Calculated properties

Al5N2P3 (R3m) | mBJ | theoretical band gap: 0.79 eV
Ba2CuPdSn6 (Amm2) | DFT (PBEsol) | longitudinal speed of sound in a polycrystal: 3.661 km/s | transverse speed of sound in a polycrystal: 1.988 km/s | elastic Debye temperature: 222.3 K
Hf3ZrSn2 (P-4m2), -0.5% biaxial strain in the (001) plane | r2SCAN meta-GGA (remark: without LO-TO splitting) | highest zone-center phonon frequency: 235 cm-1
TlAlPAs (Cm) | r2SCAN meta-GGA | formation energy: -0.27 eV/atom
GaAl2P2As (I-4m2) | PBEsol+D3 | formation energy: -0.45 eV/atom
LaAgPdAu (Pmmm) | DFT-LDA | formation energy: -0.41 eV/atom
zirconium orthogermanate (ZrGeO4) (Cmmm), uniaxial [100] strain of -1.5% | HSE06+BSE | refractive index at 589 nm with excitons: 2.139
YSc2InN4 (P-42m) | r2SCAN meta-GGA | volume: 15.6 Å³/atom
Ti2CB (P-3m1) | SevenNet-0 (machine-learned potential) (remark: without LO-TO splitting) | highest zone-center phonon frequency: 696 cm-1
PdIn (Pm-3m), uniaxial [111] strain of +0.75% | LAK | volume: 18.8 Å³/atom
CsCdBiCl6 (P312) | HSE06 hybrid DFT | lowest optical phonon at the zone centre (negative if imaginary): 33.72 cm⁻¹
Hf4InB2P (P-6m2) | HSE06 hybrid DFT | theoretical band gap: 0.00 eV